Simulation summary

When NaPd<sub>3</sub>Si<sub>2</sub> [Imm2] (structure optimized with r2SCAN, axes chosen so that b > a > c) is calculated with LAK, the ρλ along the a axis at constant λ is 34.8 ×10⁻¹⁶ Ω m², the ρ₀λ product along b (constant mean free path approximation) is 27.8 ×10⁻¹⁶ Ω m², the resistivity–mean free path product for transport along c, constant-λ approximation is 32.1 ×10⁻¹⁶ Ω m² and the resistivity scaling figure of merit ρλ (constant-λ approximation, from orientation-averaged σ) is 31.3 ×10⁻¹⁶ Ω m². We ran r2SCAN on a Si dangling bond (backed by three C) with added F near the interface of nitrided SiO2 on the polar faces of 4H-SiC (0.7 Å into the 4H-SiC from interface 1, the Si face, (0001), of 4H-SiC against nitrided SiO2) (remark: one site in one model; the site was built around H, so may be tight; a lower structure may be missing; not checked against measurements) and found that its passivation energy E<sub>pass</sub> vs. F<sub>2</sub> molecules at E<sub>F</sub> = E<sub>v</sub> + E<sub>g</sub>/2 of 4H-SiC (exothermic if negative) is -5.73 eV and its passivation reaction energy (negative if exothermic) from HF, releasing 1/2 H2 (Fermi level at mid-gap of 4H-SiC) is -2.92 eV. We ran DD-PBE0 on HSE06 geometries on the Si<sub>i</sub>-Sn<sub>Si</sub> complex in diamond cubic elemental silicon [Fd-3m] (charge +1, spin 1/2, about Cs symmetry, nucleus: Si with 6 Si at 2.43 to 2.77 Å and 1 Sn at 2.68 Å, part of the defect and with the most spin) (remark: this charge is never the stable one) and found that its Voronoi spin population of the atom is 0.210 electrons. We ran LDA on GaN (wurtzite), Mg content 8.33% and Ti content 8.33% of cation sites ((0001) film, equibiaxial strain -2%, one SQS realization, cell contents Ga<sub>40</sub>Mg<sub>4</sub>Ti<sub>4</sub>N<sub>48</sub>) (remark: not checked against measurements) and found that its ε<sub>11</sub>^S (static, ⊥ c) is 10.04 and its static k value along c at fixed strain is 11.75. When an O atom (neighbours Zn at 2.02 Å (which has 4 O), In at 2.15 Å (5 O), In at 2.17 Å (5 O), In at 2.22 Å (6 O); H at 2.26 Å; 2.26 Å from the defect) at interstitial H (charge -1; as H on metal; nearest metals In at 1.7 Å, In at 2.2 Å, Zn at 2.3 Å, Zn at 3.4 Å and In at 3.5 Å) in a-InGaZnO (In:Ga:Zn = 10:1:1) is calculated with r2SCAN (remark: not checked against measurements; a learned potential made the glass; usually not the lowest form at this charge; includes a lasting rearrangement of the glass; without the cell's charged background, about 0.2 eV higher per unit of positive charge; with the core hole its sign may differ), the O 1s binding energy shift in the initial-state approximation, relative to the O mean in the pristine film is 0.55 eV and the initial-state O 1s core-level binding energy shift relative to the same atom in the defect-free structure is 0.41 eV. When a freestanding ZrO<sub>2</sub> thin film with (111) surfaces and 5 cation layers derived from the cubic P-43m structure (2 × (O → NH) per face per cell, cell area 45 Å²) is calculated with r2SCAN+rVV10 (remark: not checked against measurements), the E(parent bulk) − E(monoclinic P21/c bulk) is 88.4 meV per cation. When Cl_O in a-InGaZnO<sub>4</sub> (original site bonds O–Ga 1.82 Å, O–Zn 2.01 Å, O–In 2.11 Å, E<sub>F</sub> = E<sub>CBM</sub>, chemical potentials from ½Cl<sub>2</sub> and ½O<sub>2</sub>) is calculated with HSE06 (remark: a learned potential made the glass; not checked against measurements; one site in one model; the ion has left its site, so it's more like an interstitial near a neutral vacancy), the defect formation energy, q = -1 is 2.90 eV. When the V<sub>N</sub>-Si<sub>N</sub> complex in β-trisilicon tetranitride (charge +1, spin 1/2, on the N site with 3 Si at a mean 1.73 Å and the N site with 3 Si at a mean 1.74 Å, about C1 symmetry, nucleus: N with 3 Si at 1.74 to 1.79 Å, 4.32 Å from the atom with the most spin) is calculated with HSE06, the ¹⁴N isotropic hyperfine coupling constant is 20.8 MHz, the ¹⁴N dipolar HFCC A<sub>dip</sub> (A∥ = A<sub>iso</sub> + 2A_dip) is 2.10 MHz, the e²Qq/h (¹⁴N) is -2.37 MHz, the electric field gradient asymmetry parameter is 0.38, the Voronoi spin population of the atom is 0.042 electrons and the local s-channel spin population (PAW-sphere projection) is 0.007 electrons. When an antiparallel PtSe<sub>2</sub> homobilayer with the stacking sequence AbC CbA (anion sites in capitals, lowest plane first, at a biaxial strain of -2%) is calculated with LDA (remark: not checked against measurements), the relative energy ΔE (reference: AbC AcB stacking) is 120.52 meV per unit cell and the vertical distance between the nearest atomic planes of adjacent layers is 3.729 Å. When the gas-phase reaction AsH2(OiPr) → AsH + iPrOH is calculated with ωB97M(2)//PBE0-D3(BJ) (remark: not checked against measurements; the products need a change of spin), the single-step barrier height in enthalpy at 298 K is 207.6 kJ/mol. When an O atom (bonded to O and Al of the surface) of adsorbed atomic O on a-Al<sub>2</sub>O<sub>3</sub> with F coverage of 7.2 nm⁻² (at a coverage of 0.90/nm²) is calculated with r2SCAN ΔSCF on r2SCAN+rVV10 geometries (remark: its lab check passed, but had no case like this; one small patch, and a learned potential made the glass; the surface is metastable, as it has a lower form; a bond of the surface opens), the initial-state component of the O 1s binding energy shift with respect to the substrate line is 0.79 eV. When H atom adsorption on the (111) surface of copper (Cu) [Fm-3m] (H* on the hcp site in the middle of the terrace (CN = 3 to terrace Cu), one adsorbate per 7.6 Å step length, non-reconstructed (332) vicinal slab, 11.7 Å terraces, close-packed B-step with a triangular microfacet) is calculated with PBEsol (remark: converged only to about 0.04 eV), the WF shift vs. the pristine surface is 0.03 eV. We ran RPBE on r2SCAN geometries on the point defect Ru<sub>Al</sub> in nickel monoaluminide (NiAl) [Pm-3m] (element-rich limits at μ<sub>i</sub> = μ<sub>i</sub>(pure element) or where a vacancy formation energy reaches zero, other compounds neglected) (remark: not checked against measurements) and found that its solution energy of Ru under Ni-rich conditions, relative to bulk Ru is 0.72 eV and its solution energy of Ru under Al-rich conditions, relative to bulk Ru is 1.76 eV. When the gas-phase dissociative electron attachment e⁻ + BMeBr → BBr + CH3⁻ is calculated with ωB97M-V//ωB97X-D3(BJ) (remark: not checked against measurements), the thermochemical threshold at 0 K is 2.75 eV. We ran PBEsol ΔSCF on r2SCAN+rVV10 geometries on a surface O atom (bonded to 2 Ta; 3.0 Å below the surface's top heavy atom; one of 10 alike) of amorphous Ta2O5 with 4.7 OH per nm² (remark: its lab check passed, but had no case like this; one small patch, and a learned potential made the glass; the surface is metastable, as it has a lower form) and found that its E<sub>B</sub>(O 1s) (E<sub>vac</sub> = 0, calibrated to one experimental line) is 535.36 eV and its ΔBE(O 1s) vs. the substrate peak is 0.02 eV. We ran HSE06 on P21/c Hf<sub>0.5</sub>Zr<sub>0.5</sub>O<sub>2</sub> with 12.5% of the cations replaced by La and 12.5% by Nb (0 GPa, Hf<sub>12</sub>Zr<sub>12</sub>La<sub>4</sub>Nb<sub>4</sub>O<sub>64</sub> quasirandom supercell, single configuration) (remark: not checked against measurements) and found that its computed band gap (counting any defect levels) is 4.51 eV.